DFT results

PBEsol gives SbInO3 in Pnma a lowest optical phonon at the zone centre (negative if imaginary) of 80.60 cm⁻¹.